Nb3WTi2C6 [P-3m1] was studied in PBEsol, where its elastic constant C33 equals 538.4 GPa, its elastic constant C44 equals 243.0 GPa, its Poisson's ratio (Hill average) equals 0.224, its longitudinal speed of sound in a polycrystal equals 8.453 km/s, its transverse speed of sound in a polycrystal equals 5.040 km/s and its elastic Debye temperature equals 758.1 K. Pt2Ni3Ge4 [P3m1] was studied in PBEsol, where its elastic constant C33 equals 273.8 GPa, its elastic constant C44 equals 53.79 GPa, its Poisson's ratio (Hill average) equals 0.359, its longitudinal speed of sound in a polycrystal equals 4.657 km/s, its transverse speed of sound in a polycrystal equals 2.182 km/s and its elastic Debye temperature equals 299.6 K. Mg3ZnN2O [P4/mmm] was studied in PBEsol, where its elastic constant C33 equals 320.5 GPa, its elastic constant C44 equals 44.24 GPa, its Poisson's ratio (Hill average) equals 0.268, its longitudinal speed of sound in a polycrystal equals 7.473 km/s, its transverse speed of sound in a polycrystal equals 4.204 km/s and its elastic Debye temperature equals 624.1 K. Within PBEsol, Co2AlGa2 [P-3m1] (using the Co2AlSi2 cell parameters) is found to have an elastic constant C33 of 560.4 GPa, an elastic constant C44 of 70.42 GPa, a Poisson's ratio (Hill average) of 0.319, a longitudinal speed of sound in a polycrystal of 6.767 km/s, a transverse speed of sound in a polycrystal of 3.488 km/s and an elastic Debye temperature of 507.4 K. Rb2PdNiH6 [P-3m1] was studied in r²SCAN, where its elastic constant C33 equals 155.9 GPa, its elastic constant C44 equals 5.57 GPa, its Poisson's ratio (Hill average) equals 0.292, its longitudinal speed of sound in a polycrystal equals 3.504 km/s, its transverse speed of sound in a polycrystal equals 1.899 km/s and its elastic Debye temperature equals 255.8 K. Pt5Sn2 [P4/mmm] was studied in PBEsol, where its elastic constant C33 equals 253.7 GPa, its elastic constant C44 equals 82.19 GPa, its Poisson's ratio (Hill average) equals 0.346, its longitudinal speed of sound in a polycrystal equals 4.176 km/s, its transverse speed of sound in a polycrystal equals 2.026 km/s and its elastic Debye temperature equals 261.9 K. Within BEEF-vdW, CdSc2CSn [P4/mmm] is found to have an elastic constant C33 of 146.8 GPa, an elastic constant C44 of 50.23 GPa, a Poisson's ratio (Hill average) of 0.228, a longitudinal speed of sound in a polycrystal of 5.321 km/s, a transverse speed of sound in a polycrystal of 3.160 km/s and an elastic Debye temperature of 389.4 K. Within r²SCAN, Ti2Te [P63/mmc] is found to have an elastic constant C33 of 218.7 GPa, an elastic constant C44 of 76.09 GPa, a Poisson's ratio (Hill average) of 0.255, a longitudinal speed of sound in a polycrystal of 5.343 km/s, a transverse speed of sound in a polycrystal of 3.064 km/s and an elastic Debye temperature of 372.3 K. SrTa7O9 [P4/mmm] was studied in PBEsol, where its elastic constant C33 equals 406.6 GPa, its elastic constant C44 equals 100.0 GPa, its Poisson's ratio (Hill average) equals 0.254, its longitudinal speed of sound in a polycrystal equals 5.983 km/s, its transverse speed of sound in a polycrystal equals 3.435 km/s and its elastic Debye temperature equals 489.8 K. Within HSE06, Hf4MoIr3 [I4/mmm] is found to have an elastic constant C33 of 400.8 GPa, an elastic constant C44 of 89.61 GPa, a Poisson's ratio (Hill average) of 0.324, a longitudinal speed of sound in a polycrystal of 4.442 km/s, a transverse speed of sound in a polycrystal of 2.268 km/s and an elastic Debye temperature of 291.9 K. Within PBEsol, NaNbS2 [P-6m2] is found to have an elastic constant C33 of 151.3 GPa, an elastic constant C44 of 31.65 GPa, a Poisson's ratio (Hill average) of 0.261, a longitudinal speed of sound in a polycrystal of 5.835 km/s, a transverse speed of sound in a polycrystal of 3.320 km/s and an elastic Debye temperature of 422.6 K. Mg5RhAg [P4/mmm] was studied in r²SCAN, where its elastic constant C33 equals 75.15 GPa, its elastic constant C44 equals 30.55 GPa, its Poisson's ratio (Hill average) equals 0.315, its longitudinal speed of sound in a polycrystal equals 4.831 km/s, its transverse speed of sound in a polycrystal equals 2.509 km/s and its elastic Debye temperature equals 309.9 K.